Simulation summary

[DFT-r2SCAN] a regular Si-Si bond with added 2 H near the interface of SiO2 on relaxed Si0.5Ge0.5(001), 0.7 Å into the Si0.5Ge0.5 from interface 2 (remark: one site in one model; shallow levels aren't counted): charge state with the lowest formation energy at every Fermi level in the Si0.5Ge0.5 gap = 0.00 e